{"compound": "Ba2SeTe", "space_group": "R-3m, rhombohedral", "method": "DFT-PBEsol", "cell volume per atom [Å^3/atom]": 38.3}
{"compound": "MoTiSSe3", "space_group": "P3m1, trigonal", "system": "+1.6% biaxial strain in the (0001) plane", "method": "r2SCAN+D3(BJ)", "strain perpendicular to the (0001) plane [%]": -0.731}
{"compound": "CdLi2SiSe2Te2", "space_group": "Fmm2, orthorhombic", "method": "hybrid DFT (HSE06)", "remark": "doubtful", "electron effective mass m* [m_e]": 0.26}
{"compound": "BiLiOSe", "space_group": "P4/nmm, tetragonal", "system": "-0.75% biaxial strain in the (001) plane", "method": "DFT (r2SCAN)", "cell volume per atom [Å^3/atom]": 17.6}